First-principles data

CrWO4 (chromium tungsten oxide) (space group Cmmm)
functional: r2SCAN meta-GGA
bulk modulus: 245 GPa

Co-Ir compound Co13Ir2 (space group P-1), (023) slab
functional: r2SCAN meta-GGA
vacuum work function: 5.13 eV